Computed values

Task: estimate the hybrid DFT (HSE06) result for tetragonal Mg₂SiTe₄ (I4̄2m, No. 121).
Answer: lattice constant a 6.631 Å and lattice constant c 11.05 Å